DFT results

Al6AsN3P2 (space group Pmm2), P = 4 GPa | DFT (PBEsol) | D(E) averaged from about 0.4 eV below to about 0.4 eV above EF 0.151 states/eV per atom
TiNb3Co7Cu (space group R3m), -4.5% uniaxial strain along [11-20] | vdW-DF3-opt1 | D(E) averaged from about 0.4 eV below to about 0.4 eV above EF 1.395 states/eV per atom
Bi4CoP4Rh3 (space group P1), (100) in-plane biaxial strain of -2% | r2SCAN meta-GGA (remark: doubtful: the average over energy may be far from the value at the Fermi level itself, and can even change the other way) | D(E) averaged from about 0.4 eV below to about 0.4 eV above EF 0.193 states/eV per atom
BaFeP2Pt (space group F222) | rev-vdW-DF2 | D(E) averaged from about 0.4 eV below to about 0.4 eV above EF 0.663 states/eV per atom | highest spin moment of any atom 1.410 Bohr magnetons
ordered HfSSe0.75Te0.25 (space group P3m1) | r2SCAN+rVV10 | D(E) averaged from about 0.4 eV below to about 0.4 eV above EF 0.186 states/eV per atom
Sn4Si7C (space group Pm), +1% biaxial strain in the (010) plane | r2SCAN meta-GGA | D(E) averaged from about 0.4 eV below to about 0.4 eV above EF 0.122 states/eV per atom | E(ε) − E(0) 2.074 meV atom⁻¹ | average in-plane stress (σxx + σyy)/2 (tensile > 0) 1.575 GPa
BiCu4In3 (space group C2/m) | HSE12 | D(E) averaged from about 0.4 eV below to about 0.4 eV above EF 0.310 states/eV per atom
Hf2TiIrO8 (space group C2/m), -4.5% biaxial strain in the (001) plane | DFT (PBEsol) | D(E) averaged from about 0.4 eV below to about 0.4 eV above EF 0.411 states/eV per atom | spin polarization near EF -28.54 % | highest spin moment of any atom 0.552 Bohr magnetons | E(ε) − E(0) 39.75 meV atom⁻¹ | average in-plane stress (σxx + σyy)/2 (tensile > 0) -11.82 GPa
AlC6Si5Ta12 (space group P-62m) | r2SCAN meta-GGA | D(E) averaged from about 0.4 eV below to about 0.4 eV above EF 0.327 states/eV per atom
ordered Hf0.5Ti0.5Nb0.5Ta0.5C2 (space group P-1), (100) in-plane biaxial strain of -1.6% | r2SCAN meta-GGA | D(E) averaged from about 0.4 eV below to about 0.4 eV above EF 0.270 states/eV per atom | E(ε) − E(0) 11.48 meV atom⁻¹ | average in-plane stress (σxx + σyy)/2 (tensile > 0) -10.51 GPa
VOF2 (space group C2/c) | r2SCAN meta-GGA | D(E) averaged from about 0.4 eV below to about 0.4 eV above EF 0.254 states/eV per atom | spin polarization near EF 99.96 % | highest spin moment of any atom 1.072 Bohr magnetons
ordered HfTaS0.5Se3.5 (space group P3m1) | r2SCAN+D3(BJ) | D(E) averaged from about 0.4 eV below to about 0.4 eV above EF 0.343 states/eV per atom